Task: estimate the r2SCAN result for IrAlSi [Aea2, orthorhombic] (temperature: 300, carriers: holes, doping: 19).
Answer: p-type power factor anisotropy at 300 K (AMSET, best-axis peak over worst-axis value at the same doping) 1.1, peak p-type ZT at 300 K with an assumed lattice thermal conductivity 0.25, valence-band deformation potential 2.1 eV, high-frequency dielectric constant used as input to AMSET 18.0 and AMSET input static dielectric constant ε0 30.5